r²SCAN gives a nearest-neighbor Ge(Zr)–N(O) pair in monoclinic ZrO₂ (q = +1, 3-coordinate O site, point group C1) a length of the defect's N-O bond of 1.489 Å and a net μ_spin of 0 μB.
r2SCAN+rVV10 gives an N atom (bonded to O of the surface) of reacted NF3 (split into NO (with O from the slab, with no bond to the surface) and 3 × F (on Hf)) on non-crystalline HfO₂ carrying 6.7 fluorine atoms per nm² of surface (adsorption density 0.84 nm⁻²) (remark: one small patch, and a learned potential made the glass; the surface is metastable, as it has a lower form; other products may be lower) a d(N–O_surf) of 1.09 Å and a height above the topmost non-hydrogen atom of the adsorbate-free surface of -0.2 Å.